Calculated properties

At the DFT-r2SCAN level, an interstitial chlorine atom (Clᵢ) in orthorhombic SrNbO₃ shows a relaxation volume of one Cl interstitial of 15.8 Å³ and a difference in total cell magnetic moment (with minus without one interstitial Cl atom) of 0.03 μ_B.

According to DFT-r2SCAN, interstitial Cl in HfZr2N4 [Cmcm] has a relaxation volume of one Cl interstitial of 26.9 Å³ and a difference in total cell magnetic moment (with minus without one interstitial Cl atom) of 0.00 μ_B.

According to DFT-r2SCAN, interstitial Cl in Ni5Ge3 [C2/c] has a relaxation volume of one Cl interstitial of 26.8 Å³ and a difference in total cell magnetic moment (with minus without one interstitial Cl atom) of 0.00 μ_B.

At the r2SCAN+rVV10 level, an interstitial chlorine atom (Clᵢ) in MgHg₂Se₃ [Imm2] shows a relaxation volume of one Cl interstitial of 24.5 Å³ and a difference in total cell magnetic moment (with minus without one interstitial Cl atom) of 0.00 μ_B.

According to DFT-r2SCAN, an interstitial chlorine atom (Clᵢ) in In₂AlN₃ [Cmc2₁] has a relaxation volume of one Cl interstitial of 19.4 Å³ and a difference in total cell magnetic moment (with minus without one interstitial Cl atom) of 1 μ_B.

According to DFT-r2SCAN, an interstitial chlorine atom (Clᵢ) in Zr₃Cu₄Ge₆ [I4/mmm] has a relaxation volume of one Cl interstitial of 26.5 Å³ and a difference in total cell magnetic moment (with minus without one interstitial Cl atom) of 0.00 μ_B.

According to DFT-r2SCAN, an interstitial chlorine atom (Clᵢ) in IrZn₁₅ [P6̄m2] has a relaxation volume of one Cl interstitial of 103.0 Å³ and a difference in total cell magnetic moment (with minus without one interstitial Cl atom) of 0.00 μ_B.

At the DFT-r2SCAN level, an interstitial chlorine atom (Clᵢ) in Hf₄Co₂Cd₅ [P2/m] shows a relaxation volume of one Cl interstitial of 19.6 Å³ and a difference in total cell magnetic moment (with minus without one interstitial Cl atom) of 0.00 μ_B.

At the DFT-r2SCAN level, interstitial Cl in CaCu4P2 [P42/mnm] shows a relaxation volume of one Cl interstitial of 38.8 Å³ and a difference in total cell magnetic moment (with minus without one interstitial Cl atom) of 0.00 μ_B.

According to DFT-r2SCAN, an interstitial chlorine atom (Clᵢ) in HfTi₂C₃ [Immm] (remark: with one C atom pushed out of its site) has a relaxation volume of one Cl interstitial of 21.1 Å³.

According to DFT-r2SCAN, an interstitial chlorine atom (Clᵢ) in Ir₃Si₂ [P3̄m1] has a relaxation volume of one Cl interstitial of 15.2 Å³ and a difference in total cell magnetic moment (with minus without one interstitial Cl atom) of 0.00 μ_B.

At the DFT-r2SCAN level, an interstitial chlorine atom (Clᵢ) in Zr₇O₈N₄ [P1] shows a relaxation volume of one Cl interstitial of 18.5 Å³ and a difference in total cell magnetic moment (with minus without one interstitial Cl atom) of 1 μ_B.